Calculated properties

Compound  Symmetry  System  Method  Average DOS within approximately ±0.4 eV of the Fermi level [states/eV per atom]
PtCuAl6  No. 47  substitutional Au on the Pt site, dopant: Au, 16.7%  r²SCAN  0.318